First-principles data

1. Fe15Al32 in P4/mmm: DFT-r2SCAN shear modulus 106 GPa, elastic modulus (E) 241 GPa